Compound, Space group, Method, Result
Ti3C2Ga MAX phase, -, HSE12, DOS within ~0.4 eV of E_F 0.208 states/eV per atom
Sn2Te3 (tin telluride), "C2/m, No. 12", rev-vdW-DF2, DOS within ~0.4 eV of E_F 0.477 states/eV per atom
HfV3B8 (hafnium vanadium boride), "P6/mmm, No. 191", r²SCAN+D3(BJ), DOS within ~0.4 eV of E_F 0.326 states/eV per atom
Pd3Pt5B4, Cm, DFT-r2SCAN, DOS within ~0.4 eV of E_F 0.246 states/eV per atom; highest Gamma-point phonon wavenumber of the calculated cell 680.4 cm⁻¹; ΔE_mix vs. Pnnm Pd2B and Pnnm Pt2B -26.16 meV per atom